Simulation summary

According to ωB97M-V/SMD//B3LYP-D4, the intermediate in the aqueous cleavage of the Si-C bond of Si(OSiH3)2(OH)-CH3 (a cluster model of a low-k organosilicate) by two HF (3 further explicit waters, etchant at 1 mol/L, its parts already together, associative path; at this point: adduct) has a Si-C Wiberg bond order (bond to the leaving group) of 0.78, an intrinsic atomic orbital charge on the central Si of 1.82 e, an intrinsic atomic orbital charge on the leaving C of -0.92 e and a Si-F Wiberg bond order (new bond) of 0.48.